trigonal La4Cu2S3 (#164) by r²SCAN => ΔEf -1.66 eV atom⁻¹
Ba4CaTc3O12 (R-3m), element: Tc by PBEsol+U+V => mean Hubbard parameter U from linear-response calculations 4.79 eV, average metal–ligand intersite Hubbard V from linear response 1.19 eV, d character of the VBM (PBEsol+U+V) 33 %
cubic Na3OCl (#221) by AFQMC on cohesion (with the RPA's size correction) => auxiliary-field QMC cohesive energy E_coh 3.17 eV atom⁻¹, fraction of the cohesive energy due to electron correlation 36 %
tetragonal CsGa4As3Se2 (#115) by r2SCAN+rVV10 => mean atomic volume 25.2 Å3/atom